Formula; Symmetry; System; Method; Result
beta-Sn; -; uniaxial strain ε = -1% along [001]; DFT-LDA; lowest zone-centre optic mode frequency (negative when imaginary) 46.86 1/cm
Rb2SrCd2S4; C2/m; -2% (001) biaxial strain; rev-vdW-DF2; theoretical bandgap energy 1.6 eV